crystal, system, method, remark, B_H [GPa], G_VRH [GPa]
"Sc/W co-substituted Pca2₁ HfO₂ (Sc on 12.5% of cation sites, W on 6.25% of cation sites)", "fully relaxed Hf₂₆Sc₄W₂O₆₄ supercell, one special quasi-random structure", HSE06, not checked against measurements, 183, 104
polar orthorhombic (Pca21) ZrO2 with Ca on 6.25% of the cation sites and Mo on 6.25% of the cation sites, "stress-free, one quasi-random Zr28Ca2Mo2O64 cell", PBEsol, "not checked against measurements; uncertain, as one strain is very soft", 181, 92
tetragonal (P42/nmc) Hf₀.₂₅Zr₀.₇₅O₂ doped with 6.25 at.% Si (cation basis), "fully relaxed Zr₂₃Hf₇Si₂O₆₄ supercell, one special quasi-random structure", r2SCAN+rVV10, "not checked against measurements; the tetragonal cell is distorted, and is tetragonal only on average", 162, 37
ZrO₂ in the polar orthorhombic Pca2_1 structure with Mg replacing 3.12% of the cations and O vacancies on 1.56% (compensating) and 3.12% (uncompensated) of the O sites, "fully relaxed Zr₃₁MgO₆₁ supercell, one special quasi-random structure", r²SCAN, not checked against measurements, 189, 92
polar orthorhombic (Pca21) Hf0.5Zr0.5O2 with Ba on 6.25% of the cation sites and Nb on 12.5% of the cation sites, "stress-free, one quasi-random Hf13Zr13Nb4Ba2O64 cell", PBEsol, not checked against measurements, 175, 91
"La,Sc-codoped t-ZrO₂ (P42/nmc) with 3.12% La and 3.12% Sc on the cation sublattice and 1.56% of O sites vacant for charge compensation", "fully relaxed Zr₃₀LaScO₆₃ supercell, one special quasi-random structure", r2SCAN+rVV10, not checked against measurements, 180, 64